Simulation summary

Formula  Space group  System  experiment  Functional  Remark  Result
vacancy-ordered double perovskite Cs2TeCl6  -  -2% biaxial strain in the (001) plane  -  HSE06@PBE  -  calculated minimum direct band gap 3.628 eV
rhombohedral ordered ZnSn0.5Si0.25Ge0.25O3  #146  -  -  HSE06@PBE  -  calculated minimum direct band gap 3.273 eV
monoclinic ordered HfS1.2Se0.8  #8  -  -  HSE06@PBE  -  calculated minimum direct band gap 1.439 eV
rhombohedral ordered InGa0.5Al0.5O3  #146  -  -  DFT (LDA)  doubtful: it includes the strain energy of another functional's geometry  formation energy from the elements -2.5 eV/atom
hexagonal Ti2Ga  #194  +1% uniaxial strain along [11-20]  -  DFT-PBE  -  calculated band gap Eg 0.0 eV
orthorhombic HfZrTiN3  #44  -1.6% biaxial strain in the (001) plane  -  PET-MAD-S 1.6 (machine-learned potential)  -  volume 11 Å³/atom
monoclinic ordered ZrS1.5Se0.5  #8  -  -  PBE+D3(BJ)  -  formation energy from the elements -1.4 eV/atom
monoclinic Y2GeSiO7  #8  +1% biaxial strain in the (010) plane  -  DFT-PBE  doubtful  harmonic average of the effective mass of holes over crystal directions 2.598 mₑ
GaBAs2  R3m  +2% biaxial strain in the (10-10) plane  -  mBJ  -  calculated band gap Eg 0.6 eV
orthorhombic LiSr2InSb2  #31  +1.5% shear strain between [010] and [001]  -  PET-MAD-S 1.6 (machine-learned potential)  -  strain-induced change in total energy 0.351 meV/atom; tangential stress 0.233 GPa
orthorhombic ordered In0.75Al0.25P  #24  -  -  DFT-PBEsol  -  configurational energy (P-4m2 ordering taken as zero) -4.875 meV/atom
Au4N3Cl3  C2  +1% uniaxial strain along [010]  -  DFT (r2SCAN)  -  calculated band gap Eg 0.6 eV
α-Si3N4  -  -1% biaxial strain in the (0001) plane  -  DFT-PBE  -  harmonic average of the effective mass of holes over crystal directions 1.496 mₑ
Sc2In2GaN5  R3m  -  -  BLYP  doubtful  harmonic average of the effective mass of holes over crystal directions 0.669 mₑ
monoclinic ordered Mg0.25Cd0.25Zn0.5O  #8  +2% biaxial strain in the (001) plane, other dimensions held  -  DFT-PBE  -  effective mass of electrons 0.16 mₑ
Sr2ZrTiO6  P4/mmm  at 10 GPa  -  PET-OMat-S (machine-learned potential)  without LO-TO splitting  highest phonon wavenumber at q = 0 (without LO–TO splitting) 866 cm^-1
cubic SrEuTi2O6  #225  at 3 GPa  -  DFT-PBEsol  -  DOS at EF 0.420 states/eV per atom; spin polarization near the Fermi level 64.50 %; maximum local spin moment 6.465 Bohr magnetons
trigonal GaIn2N3  #156  -  -  MACE-MPA-0 (machine-learned potential)  -  volume 15 Å³/atom
trigonal ordered Cd0.5Zn0.5S0.5Se0.5  #156  +1% biaxial strain in the (0001) plane  -  DFT-PBE  doubtful  static k value 11
4H-SiC  #186  at 10 GPa  SiC (cubic, F-43m) at ambient pressure: smallest direct gap 6.0 eV (300 K)  GW (G0W0 from PBE)  -  calculated minimum direct band gap 4.316 eV
trigonal ordered In0.5Ga0.5Se0.75Te0.25  #156  -  -  r²SCAN+D3(BJ)  -  calculated minimum direct band gap 0.235 eV
W6CdSiSe6  P-6  -  -  DFT (r2SCAN)  doubtful: it includes the strain energy of another functional's geometry  formation energy from the elements 0.0 eV/atom
orthorhombic ordered Cs0.5Rb0.5VF5  #26  -  -  DFT (r2SCAN)  -  maximum local spin moment 0.960 Bohr magnetons
hexagonal Gd2Au2GaP  #187  at 6 GPa  -  DFT-PBEsol  -  total magnetic moment per atom 2.4 μB/atom